DFT results

Crystal & System & Functional & Remark & Result \\
\hline
CH$_3$C(CH$_3$)CH$_3$* on Si-terminated tetragonal WSi$_2$(112) precovered with 14.5 Si*/nm² & lateral cell area: 1.24 nm² & optB88-vdW//rev-vdW-DF2 & the same calculation in rev-vdW-DF2 missed its lab check on clean surfaces; the surface itself rearranges; the layer rearranges into a lower form than its reference; an adsorbed state may be short-lived; the search may have missed a lower arrangement of the layer & E$_f$ (vs. CH$_4$(g), H$_2$(g)) 1.09 eV; adsorption energy relative to that on the clean surface (positive = destabilized) -0.06 eV \\
Ta on Hf's site near the interface of amorphous HfO2 on amorphous InGaZn4O7 & 0.8 Å into the amorphous HfO2 from interface 1, at a site bonded to 5 O, Fermi level at the VBM of amorphous InGaZn4O7, against bcc Ta and hcp Hf & HISS & one site in one model; includes a wider rearrangement of the stack; a hybrid's energy for a metal is a doubtful reference; not checked against measurements & formation energy, charge state +1 -2.51 eV \\
interstitial O near the Si(001)/Si$_2$N$_2$O interface & 4.4 Å into amorphous Si$_2$N$_2$O from interface 1, bonded to 2 Si at charge 0 and to 3 Si at charge -2, E$_F$ at the Si VBM, O$_2$ molecule reference & HISS & one site in one model; not checked against measurements & formation energy, charge state -1 0.90 eV \\
extra oxygen atom in an interstitial position near the SiO$_2$/SiC(11-20) boundary (4H polytype) & 1.7 Å into the amorphous SiO2 from interface 1, bonded to 1 O + 1 Si at charge 0, bonded to 2 Si at charge -2, Fermi level at the VBM of 4H-SiC, against O2 molecules & hybrid DFT (HSE06) & one site in one model; its rebonding leaves an atom further out short of a bond; its depth differs with its charge; not checked against measurements & formation energy, charge state -1 1.42 eV; formation energy, charge state -2 3.25 eV \\